Computed values

HSE06 on r2SCAN geometries run on underdense amorphous InGaZnO4 of density 5.53 g/cm³, O atom (bonded to 1 In and 2 Zn; 3.01 Å from the defect) at interstitial H (charge -1; as H on metal; nearest metals Zn at 1.6 Å, In at 2.0 Å, Zn at 3.2 Å, Zn at 3.3 Å and In at 3.7 Å) (remark: such values missed their lab check; a learned potential made the glass; usually not the lowest form at this charge) finished: ¹⁷O quadrupolar coupling constant C_Q = 3.73 MHz